α-MgCl2 in R-3m by r2SCAN+D3(BJ)-ATM => minimum optical phonon frequency ω_min at the Γ point (imaginary modes negative) 161.1 cm-1, average high-frequency dielectric constant 2.740, n_∞ (orientational average) 1.655, birefringence Δn (n_e − n_o) -0.070; vs experimental value: refractive index 1.59 (298 K)
InGaTiAs3 in P3m1 by SevenNet-0 (machine-learned potential) => minimum optical phonon frequency ω_min at the Γ point (imaginary modes negative) 35.69 cm-1
Zr2SbN2 in I4/mmm, at 2 GPa by LDA => minimum optical phonon frequency ω_min at the Γ point (imaginary modes negative) 49.30 cm-1
Si2CGe in I-42d, +1% biaxial strain in the (001) plane by r2SCAN => minimum optical phonon frequency ω_min at the Γ point (imaginary modes negative) 164.1 cm-1